First-principles data

The (010) surface of NaGe3Te4 (space group Cmmm) was studied in r²SCAN+rVV10, where its surface energy equals 0.27 J/m². The (100) surface of sulvanite Cu3NbTe4 (space group P-43m) was studied in r2SCAN, where its surface energy equals 0.41 J/m². Within PBEsol, Ti₂Te(101) (space group Pnma, no. 62) is found to have a surface energy of 1.30 J/m². Within r2SCAN, Th₂NiRu(331) (space group Fm3̄m, no. 225) (non-spin-polarized) (remark: perhaps lowered by a distortion) is found to have a surface energy of 1.00 J/m². The (20-1) surface of Ni7PdSi8 (space group P-1) (no spin) was studied in PBEsol, where its surface energy equals 1.93 J/m². SrAu₄Cd₂(111) (space group I4/mmm, no. 139) was studied in r2SCAN, where its surface energy equals 0.81 J/m². Within PBEsol, the (10-17) surface of α-Ga2O3 (space group R-3c) is found to have a surface energy of 1.36 J/m². Within r²SCAN+rVV10, ScNbNi₂Sn₂(101̄4) (space group R3m, no. 160) (non-spin-polarized) (remark: may be polar) is found to have a surface energy of 2.14 J/m². The (211) surface of Ti4Ni4Si7 (space group I4/mmm) (no spin) was studied in r2SCAN, where its surface energy equals 2.02 J/m². Hf₅Te(001) (space group C2/m, no. 12) was studied in r2SCAN, where its surface energy equals 1.03 J/m². Ca₂₃MgSn₄O₃₂(110) (space group Cmmm, no. 65) was studied in r2SCAN, where its surface energy equals 0.79 J/m². The (110) surface of CuHg2AlS4 (space group I-42m) was studied in r²SCAN+rVV10, where its surface energy equals 0.55 J/m². Within r²SCAN+rVV10, LaRh₃Ge₂(213̄1) (space group P6/mmm, no. 191) is found to have a surface energy of 1.82 J/m². Within r²SCAN+rVV10, chalcopyrite CdSnP₂(213) (remark: may be polar) is found to have a surface energy of 0.96 J/m². Within r2SCAN, the (321) surface of TiFe7 (space group Im-3m) is found to have a surface energy of 2.55 J/m². Within r2SCAN, LaPdSn(213̄1) (space group P6̄2m, no. 189) is found to have a surface energy of 1.05 J/m².